- C₁₆H₂₈N₂NiO₁₀S₄ (space group P1̄): r²SCAN+rVV10 shifted to the HSE06 gap refractive index at 28° from [001] at a wavelength of 589 nm 1.66, refractive index n at 50° from [010] (λ = 589 nm) 1.79, n (λ = 589 nm, E at 28° to a) 2.36
- AsP (space group P2/m): r²SCAN+rVV10 R(450 nm) 44 %, R(550 nm) 40 %, R(633 nm) 42 %, R(650 nm) 42 %
- C₅H₄CuN₃O (space group Pnma): r²SCAN+rVV10 shifted to the HSE06 gap RI (long-wavelength limit) 2.01, electronic dielectric constant 4.04, real refractive index (589 nm) 2.44, optical birefringence (λ → ∞) 0.456, birefringence (λ = 589 nm) 0.931, E_onset (direct absorption, α = 1/μm) 2.22 eV
- FeMoZr (space group Amm2): r2SCAN average partial charge on zirconium by Bader partitioning 1.33 e, average partial charge on molybdenum by Bader partitioning -0.71 e, average partial charge on iron by Bader partitioning -0.61 e